Computed values

Within HSE06 ΔSCF on r2SCAN geometries, a Zn atom (neighbours O at 1.97, 1.97 and 2.02 Å; H at 1.64 Å; nearest metal Zn at 3.10 Å; 1.64 Å from the defect) at interstitial H (charge -1; as H on metal; nearest metals Zn at 1.6 Å, In at 2.0 Å, Ga at 2.9 Å, Ga at 3.1 Å and In at 3.3 Å) in low-density amorphous structure of InGaZnO4 at 5.24 grams per cubic centimetre (remark: not checked against measurements; a learned potential made the glass; usually not the lowest form at this charge; without the cell's charged background, about 0.2 eV higher per unit of positive charge) is found to have a Zn 2p binding energy relative to the average for zinc in the defect-free film of -0.24 eV.